Within GGA-PBEsol, VMo2S4 (space group C2/m) (-1.2% strain applied along the [001] axis) is found to have a density of states within about 0.2 eV of the Fermi energy of 0.579 states/eV per atom, a DOS spin polarization near E_F of -12.66 %, a maximum atom-resolved spin moment of 1.226 Bohr magnetons, a strain energy of 1.410 meV/atom and a σ_uniaxial (tensile > 0) of -2.266 GPa. L12 TiPt3 (space group Pm-3m) (-2% uniaxial strain along [110]) was studied in GGA-PBEsol (remark: doubtful), where its density of states within about 0.2 eV of the Fermi energy equals 0.451 states/eV per atom and its average Fermi velocity equals 2.491 10⁵ m/s.